DFT results

PBEsol predicts that Sb<sub>4</sub>SeS<sub>2</sub>Te<sub>3</sub> (space group Cm, no. 8) (remark: doubtful: the cell and its end members may not have kept one structure) has a mixing energy relative to Sb<sub>4</sub>S<sub>3</sub>Te<sub>3</sub> and Sb<sub>4</sub>Se<sub>3</sub>Te<sub>3</sub> in the Cm structure of 11.08 meV per atom.